Calculated properties

crystal, space group, case, method, remark, result
Mg4Co, I4/m, "neutral Co vacancy, 60-atom cell, Co-rich", SevenNet-l3i5 (machine-learned potential), -, defect formation energy -0.05 eV
monoclinic Al5NAs4, Cm, "neutral Al vacancy (site 5 of 5), 50-atom supercell, elemental reference states", MS1, doubtful: it includes the strain energy of another functional's geometry, defect formation energy 2.79 eV
triclinic US2O9, P-1, "O-site P (site 1 of 9), 1 out of 18", r2SCAN, -, net spin moment of the cell 1 μB; largest spin moment on one atom 0.389 μB
trigonal GeSb4Se7, P-3m1, "Se-site Cl (site 3 of 4), 1 out of 28", r2SCAN+rVV10, "doubtful: the moment doesn't fit the electron count, so bands are partly filled on this k-mesh", net spin moment of the cell 0.623 μB; largest spin moment on one atom 0.041 μB
LaTiAlGe2, I-4m2, "(100) surface, 4.1 Å film", r2SCAN, -, mean distance to the nearest neighbour 2.646 Å; distance between the film's outermost nuclei 3.931 Å; shortest distance between two atoms 2.513 Å
BaYLiSe3, P21/m, -, PBEsol, -, volume 26.8 Å³/atom
trigonal Fe3Co2Ni5, P3m1, -, EAM (force field), -, elastic constant C44 44.43 GPa; Poisson's ratio (Hill average) 0.337
Na2BSO4F3, P-1, "Pb substituting for Na (next to 3 F and 3 O), 1 in 8", LDA, -, net spin moment of the cell 1 μB; largest spin moment on one atom 0.940 μB
trigonal Hf2CrN3, P-3m1, "Cr-site Mn, 1 out of 8", r2SCAN+rVV10, -, density of states within about 0.4 eV of the Fermi level 0.259 states/eV per atom; spin polarisation near the Fermi level -23.88 %; net spin moment of the cell 19.39 μB; largest spin moment on one atom 4.030 μB
trigonal In2Al2PAs3, P3m1, -, HSE06, -, calculated smallest direct gap 1.374 eV
tetragonal CrFe2Ni9, P4/mmm, "neutral Ni vacancy (site 3 of 4), 48-atom simulation cell", TM, -, density of states within about 0.4 eV of the Fermi level 0.886 states/eV per atom; spin polarisation near the Fermi level -14.84 %; net spin moment of the cell 50.99 μB; largest spin moment on one atom 3.006 μB
cubic ScAgZn2, Fm-3m, -, PET-OMat-S (machine-learned potential), -, volume 16.9 Å³/atom